When the C-H pair (C_Si–H_i) in beta-SiC (3C polytype, charge 0, spin 1/2, about C3v symmetry, nucleus: Si with 4 C at 1.88 to 1.90 Å, 2.63 Å from the atom with the most spin, mean of 3 alike) is calculated with r²SCAN on HSE06 geometries, the spin density integrated over the atom's Voronoi cell is 0.029 electrons.

We ran r²SCAN on HSE06 geometries on the Ca-Nb pair (CaHf–NbHf) in monoclinic HfO2 (charge -2, spin 1/2, about C1 symmetry, nucleus: Hf with 7 O at 2.06 to 2.26 Å, 3.44 Å from the atom with the most spin) and found that its spin density integrated over the atom's Voronoi cell is 0.006 electrons.